Q: What does r²SCAN give for Ba2Cu3AuAs4 (P-4m2)?
A: The elastic stiffness C11 is 105 GPa, the elastic stiffness C12 is 63.4 GPa, the elastic stiffness C13 is 55.8 GPa, the elastic stiffness C33 is 114 GPa, the elastic stiffness C44 is 45.5 GPa and the elastic stiffness C66 is 27.9 GPa.

Task: estimate the r²SCAN result for IrPd3Zn4 (P4/mmm).
Answer: elastic stiffness C11 200 GPa, elastic stiffness C12 182 GPa, elastic stiffness C13 143 GPa, elastic stiffness C33 245 GPa, elastic stiffness C44 90.6 GPa and elastic stiffness C66 104 GPa

Task: estimate the r²SCAN result for Sc3AgIn2 (P4/mmm).
Answer: elastic stiffness C11 98.7 GPa, elastic stiffness C12 62.9 GPa, elastic stiffness C13 68.0 GPa, elastic stiffness C33 96.3 GPa, elastic stiffness C44 59.3 GPa and elastic stiffness C66 52.7 GPa

Task: estimate the r²SCAN result for Sr3WO6 (C2/m).
Answer: elastic stiffness C11 206 GPa, elastic stiffness C12 49.4 GPa, elastic stiffness C13 83.0 GPa, elastic stiffness C22 182 GPa, elastic stiffness C23 100 GPa and elastic stiffness C33 194 GPa